First-principles data

Within PBEsol+SOC, FeIr3 in Pm-3m (+1.5% uniaxial strain along [110]) is found to have a net moment of 0.00 μB per atom.
Within rSCAN, Co3Al2 in P4/mmm is found to have a net moment of 0.50 μB per atom.
Within DFT (PBEsol), MoAu5 in No. 65 (remark: not the ground state) is found to have a net moment of 0.30 μB per atom.
CrGaAl2 in I4/mmm was studied in DFT (r2SCAN), where its net moment equals 0.00 μB per atom.
Cs2CrClBr5 in I4mm (+1.2% biaxial strain in the (001) plane) was studied in AM05, where its net moment equals 0.25 μB per atom.
Ir3Co4 in No. 71 (external pressure of 9 GPa) was studied in PBEsol+SOC, where its net moment equals 0.51 μB per atom.
BaCaMnO4 in No. 107 (using the BaSrMnO4 cell parameters) was studied in PBEsol+U, where its net moment equals 0.00 μB per atom.
MnCr4Al in F-43m (on the lattice of WCr4Al) was studied in MGGAC, where its net moment equals 0.27 μB per atom.
MnFe5Al4 in No. 123 was studied in HISS (remark: doubtful: it relaxed to a cell whose proportions differ from the given one's by over 8%), where its net moment equals 1.80 μB per atom.
FeCu2Ga in No. 225 (external pressure of 6 GPa) was studied in v2-sregTM, where its net moment equals 0.71 μB per atom.
MnO in No. 166 (-3.6% (0001) biaxial strain, out-of-plane dimension fixed) was studied in PBEsol+U, where its net moment equals 0.00 μB per atom.
Within HISS, Fe5Cd in No. 65 (remark: doubtful: the run may have ended in a false, metastable or unconverged electronic or spin state) is found to have a net moment of 2.57 μB per atom.